When Ta impurity at a Σ19 [1-10](331) symmetric tilt GB in fcc Cu (solute on the Cu site 1.8 Å away from the interface plane, boundary area of 1.11 nm² per solute atom) is calculated with DFT-r2SCAN (remark: this method missed its lab check), the E_seg relative to a substitutional site in bulk Cu (negative if bound) is -0.07 eV.